{"formula": "pseudomorphic In0.5Ga0.5P layer on a GaAs(001) substrate", "case": "Ga atom (bonded to 2 P at 2.39 Å and 2 As at 2.45 Å; 0.7 Å into the GaAs from the interface) in a stack", "xc": "PBEsol ΔSCF on HSE06 geometries", "remark": "atoms' shifts narrowly missed their lab check; one small model of the interface; the alloy is an ordered stand-in", "core-level shift (CLS) of Ga 2p from its mean binding energy at interior sites of the GaAs [eV]": 0.06, "initial-state contribution to the Ga 2p core-level shift relative to the mean line inside the GaAs [eV]": 0.01, "final-state part of the Ga 2p CLS (vs. GaAs interior mean) [eV]": 0.05}